FePd6Zn2 (P4_2/mnm) | DFT (r2SCAN) | Fe-3d N(E_F) per eV per Fe atom 0.53 | Pd-4d N(E_F) per eV per Pd atom 0.26 | Zn-3d N(E_F) per eV per Zn atom 0.007
Co2NiRh (I4/mmm) | DFT (r2SCAN) | Co-3d N(E_F) per eV per Co atom 0.76 | Ni-3d N(E_F) per eV per Ni atom 0.55 | Rh-4d N(E_F) per eV per Rh atom 0.37
La2WC2 (P42/mnm) | DFT (r2SCAN) | La-5d N(E_F) per eV per La atom 0.57 | La-4f N(E_F) per eV per La atom 0.14 | W-5d N(E_F) per eV per W atom 0.85 | C-2p N(E_F) per eV per C atom 0.20
Rb4CePa3O12 (Im-3m) | DFT (r2SCAN) | Ce-5d N(E_F) per eV per Ce atom 0.046 | Ce-4f N(E_F) per eV per Ce atom 0.38 | Pa-6d N(E_F) per eV per Pa atom 0.026 | Pa-5f N(E_F) per eV per Pa atom 0.21 | O-2p N(E_F) per eV per O atom 0.49